Computed values

initial complex formed between Nb(CH3)3Cl2 and CH3OH in the gas phase before protolytic cleavage to Nb(CH3O)(CH3)2Cl2 and CH4, 2S+1 = 1
functional: ωB97X-D3(BJ)
ΔS with respect to the free reactants at 298 K and 1 bar: -157.8 J/(mol K)
Σq_Hirshfeld (atoms of reactant 1): -0.15 e

CuZn in Pm-3m, (111)-oriented surface, Zn termination, outermost surface Zn site, 16.9 Å slab with Cu-terminated back face, cleaved at a 0.84 Å interplanar gap, geometry optimized with 1×1 periodicity
functional: r2SCAN meta-GGA
remark: may depend on the slab's thickness
out-of-plane displacement Δz from the bulk site (positive outward): -0.20 Å
lateral displacement relative to the bulk-terminated position: 0.00 Å
Bader charge: 0.19 e
minimum Zn-Cu distance: 2.433 Å

bare Mo(110), band of the rock of CH3 bonded to C (mixed with the bend of CH bonded to two C and N; C-C stretch of CH3 bonded to C; the 2nd highest in wavenumber of 8 such; 4 modes per cell) at the reacting site after the step SiH3(NiPr2) → SiH3* + NiPr2*, 1.1 nm² cell
functional: DFT (PBEsol)
remark: not checked against measurements; the product may have lower forms
out-of-plane IR intensity per cell: 0.2 km/mol

bixbyite In2O3 in Ia-3, Zr-on-In substitution paired with an O self-interstitial, charge 0, spin 1/2, on the In site with 6 O at a mean 2.19 Å, about C1 symmetry, nucleus: O with 3 In at 2.11 to 2.23 Å and 1 Zr at 2.18 Å, 2.49 Å from the atom with the most spin
functional: HSE06 hybrid DFT
remark: this charge is never the stable one
oxygen-17 hyperfine interaction tensor eigenvalue closest to zero: -2.43 MHz
¹⁷O HFC principal value Aii (second largest in magnitude): -2.69 MHz
¹⁷O A-tensor eigenvalue of largest magnitude: -15.7 MHz
A_iso^core(¹⁷O): 3.47 MHz

CdI2-type HfS2, Au-on-Hf substitution
functional: r2SCAN+rVV10 with HSE06 band edges
remark: a further charge may be stable
highest stable charge state: 1 e

ordered In0.25Al0.75As in P-43m, P-on-Al substitution, ordered compound, μi set to the pure elements
functional: rev-vdW-DF2 with HSE06 band edges
remark: not checked against measurements
formation energy ΔEf with the Fermi level at the center of the bandgap: 2.79 eV
most stable charge state with the Fermi level at midgap: 0.00 e

amorphous In-Ga oxide (In:Ga = 1:2), Ga atom (bonded to 4 O at 1.82 to 1.93 Å), defect-free, quenched sample 3
functional: LAK on r2SCAN geometries
remark: such values missed their lab check; a learned potential made the glass
C_Q(⁷¹Ga): -18.2 MHz

polar orthorhombic (Pca21) ZrO2, clamped to the polar phase's (101) plane at -3% biaxial strain, in its own lowest orientation
functional: r2SCAN+rVV10
average effective coordination number of Zr: 6.7
average bond length lav of Zr: 2.125 Å
average effective coordination number of O: 3.4
average bond length lav of O: 2.123 Å